First-principles data

RbNaLi2S2 in P4mm was studied in PBEsol, where its elastic-constant Debye temperature T_D equals 286.6 K. Within r2SCAN, Ca2Ge2Te3Se in Pm is found to have a calculated density of 4.974 g/cc, an average distance from each atom to its closest neighbor of 2.965 angstrom, a lattice constant a of 7.468 angstrom, a b of 4.314 angstrom, a c of 7.537 angstrom and a cell angle beta (conventional cell) of 109.1 degrees. Within r²SCAN+SOC, AgSc2Au in Fm-3m is found to have a formation energy from the elements of -0.62 eV atom⁻¹. Within r²SCAN+D3(BJ), ZrSSe in P21/m (remark: without LO-TO splitting) is found to have a highest Γ-point phonon frequency of 318 cm-1.